Simulation summary

Ru5Ni (10-10) (R32), slab thickness = 6.6 Å | HSE06 | density of states within about 0.2 eV of the Fermi energy: 0.800 states/eV per atom
A15 Mo3Ge (Pm-3n), substitutional W on the Mo site (WMo), dopant: W, 4.17% | r2SCAN | unit cell dimension a: 4.936 Å | doped-site bond distance d_avg, averaged over the 14 nearest neighbours: 2.867 Å | relative change in volume per atom: 0.055 %
HfW2O8 (hafnium tungstate) (P-3m1), 2D form, 1-layer | rVV10 | ionization energy: 9.01 eV
BaYAgSSe2 (Cmcm), neutral Y on the Ba site (YBa), 36-atom cell, chemical potentials of the pure elements | PET-OMat-S (machine-learned potential) | formation energy E_f: 1.71 eV